compound & space group & case & method & remark & result \\
\hline
CuAgSnS2Se & P21 & - & r2SCAN & - & ρ 5.176 g cm⁻³; average nearest-neighbour interatomic distance 2.374 Å; unit cell dimension a 6.910 Å; lattice parameter b 6.635 Å; c 6.971 Å; lattice angle β of the conventional cell 119.6 deg \\
RbKAu$_{2}$ & Amm2 & (010) surface, slab thickness = 4.7 Å & PBEsol & doubtful: the gap is so narrow that the bands may be crossed or inverted & calculated minimum direct energy gap 0.095 eV \\
SrIn4Ga3 & P4/mmm & - & r2SCAN & - & unit cell dimension a 4.953 Å; c 8.169 Å \\
Mg5Sc6Al & Cmmm & Zn substituting for Mg (next to 6 Mg and 8 Sc), 1 in 15 & PBEsol & - & N(E) within ~0.4 eV of E$_{F}$ 0.965 states/eV per atom \\
V$_{7}$Ru$_{5}$ & Cmmm & - & r2SCAN & - & formation energy from the elements -0.35 eV/atom \\
Hg2Zn5Se2Te5 & P1 & neutral Hg interstitial, 28-atom cell & r2SCAN & doubtful: the result may have an error that comes from the set-up or the analysis & maximum host-atom displacement Δr$_{max}$ 2.634 Å \\
HP-clinoenstatite MgSiO$_{3}$ & - & B$_{\mathrm{Si}}$, substitution level 1/8 & r2SCAN & - & total magnetic moment per cell 1 μ_B; largest single-site spin moment (m$_{max}$) 0.611 μ_B \\
CrCo$_{5}$ & C2/m & - & PBEsol & doubtful & N(E) within ~0.2 eV of E$_{F}$ 1.324 states/eV per atom; spin polarization around the Fermi energy -37.76 %; arithmetic mean of the Voigt and Reuss shear moduli 133.1 GPa; Young's modulus (Voigt–Reuss–Hill average) 332.7 GPa; largest single-site spin moment (m$_{max}$) 1.298 μ_B; Poisson's ratio (Hill) 0.249 \\
Rb$_{2}$LaOsO$_{6}$ & Fm-3m & Ba$_{\mathrm{La}}$, substitution level 1/4 & LDA & doubtful: it includes the strain energy of another functional's geometry & energy of substitution 3.12 eV \\
Sc$_{2}$SbO$_{2}$ & I4/mmm & - & LDA & - & N(E) within ~0.4 eV of E$_{F}$ 0.131 states/eV per atom \\
Ti3AgS6 & R-3 & (11-20) surface, 8.8 Å film & LDA & - & N(E) within ~0.2 eV of E$_{F}$ 0.430 states/eV per atom \\
SnPt$_{2}$SSe$_{5}$ & P3m1 & Va$_{\mathrm{Se}}^{0}$ (site 3 of 5), 36-site supercell, all Δμ = 0 relative to the elemental phases & HSE06+D3(BJ) & doubtful: it includes the strain energy of another functional's geometry & formation energy E$_{f}$ 1.86 eV \\
Sc$_{3}$Ti$_{2}$N$_{4}$ & C2/m & - & HSE06 & - & volume 11.7 Å3/atom \\
CeIrSb & Pnma & (010) surface, slab thickness = 9.1 Å & r2SCAN & - & E$_{vac}$ − E$_{VBM}$ 3.77 eV \\
VCoGe & Pnma & (100) surface, slab thickness = 8.9 Å & HSE06 & - & E$_{vac}$ − E$_{F}$ 3.85 eV \\
Cu4Au4In & Cm & - & PBEsol & doubtful: the cell and its end members may not have kept one structure & alloy formation enthalpy from the C2/m parent compounds Au$_{8}$In and Cu$_{8}$In -27.83 meV atom⁻¹ \\
Mg2VI6 & C2/m & sheet, 1 layer & LDA & - & E$_{vac}$ − E$_{CBM}$ 3.56 eV \\
ZnCuAl$_{4}$O$_{8}$ & F-43m & - & MACE-MPA-0 (machine-learned potential) & - & formation energy from the elements -2.60 eV/atom \\
Ti$_{3}$SiC & - & (001) surface slab, around 12 Å in thickness, indices relative to the ordered structure's axes, outermost Ti exchanged for Ta & r2SCAN & - & N(E) within ~0.2 eV of E$_{F}$ 0.562 states/eV per atom \\
SrSiAs2O8 & C2/m & - & PBEsol & - & m$_{e}$* 0.46 mₑ \\
AuCu$_{5}$ & Cmmm & Va$_{\mathrm{Cu}}^{0}$ (site 1 of 3), supercell size: 36 atoms, chemical potential limit: Au-rich & PBEsol & - & formation energy E$_{f}$ 0.83 eV \\
VSe2 & R3m & sheet, 1 layer & r2SCAN+D3(BJ) & - & E$_{vac}$ − E$_{CBM}$ 5.24 eV \\
Li$_{2}$VF$_{6}$ & P4$_{2}$/mnm & - & N12-SX & - & calculated occupied-unoccupied gap 3.445 eV; largest single-site spin moment (m$_{max}$) 0.929 μ_B \\
LuSeO$_{3}$F & P2$_{1}$/m & - & HSE06 & - & unit cell dimension a 4.329 Å; lattice parameter b 6.915 Å; c 6.499 Å \\
Sc4Rh2PdZn & R-3m & neutral Rh-on-Pd antisite, 32-atom cell & r2SCAN & - & N(E) within ~0.4 eV of E$_{F}$ 0.534 states/eV per atom \\
Sn$_{2}$Ge$_{2}$Si$_{3}$ & Cm & Va$_{\mathrm{Sn}}^{0}$ (next to 3 Si and 1 Sn), 42-site supercell, all Δμ = 0 relative to the elemental phases & OFR2 & doubtful: it includes the strain energy of another functional's geometry & formation energy E$_{f}$ 1.20 eV \\
Mg$_{2}$AsN$_{3}$ & Cmc2$_{1}$ & Se$_{\mathrm{N}}$ (next to 1 As), substitution level 1/24 & PBEsol & doubtful: the cell isn't fully relaxed & total magnetic moment per cell 0.667 μ_B; largest single-site spin moment (m$_{max}$) 0.104 μ_B \\
Rb$_{2}$CaZn$_{2}$Se$_{3}$S & Cm & - & PBEsol & - & m$_{e}$* 0.23 mₑ \\
Ir$_{7}$Si & Fm-3m & B$_{\mathrm{i}}^{0}$, calculated in a cell of 32 atoms & r2SCAN+rVV10 & - & N(E) within ~0.4 eV of E$_{F}$ 0.653 states/eV per atom \\
Rh6PtGa & C2/m & neutral Pt vacancy, 32-atom cell, from the pure elements & PET-MAD-S 1.6 (machine-learned potential) & - & formation energy E$_{f}$ 2.08 eV \\
Zn5CdSnO8 & Immm & - & PBEsol & - & formation energy from the elements -1.36 eV/atom \\
Pt5AgZn6 & Cmmm & (010) surface, 12.0 Å film & r2SCAN+SOC & - & E$_{vac}$ − E$_{F}$ 4.83 eV \\